Formula & Symmetry & Functional & Heat of formation [eV atom⁻¹] \\
\hline
monoclinic LaRhGa$_{11}$ & C2/m & r²SCAN & -0.24 \\